We ran r²SCAN+rVV10 on a rearranged form of fluorinated rutile TiO2(110), with terminal F and bridging F, after adsorbing 7.0 HF per nm² (1.15 nm² cell) (remark: a rebuilt layer, which a real surface needn't reach; from a provisional projection; sensitive to the slab's thickness) and found that its bond-averaged F-Ti ICOHP for added F atoms with Ti coordination number 1 is -5.95 eV and its avg. F-Ti bond order from ICOBI, added F on 1 Ti is 0.89.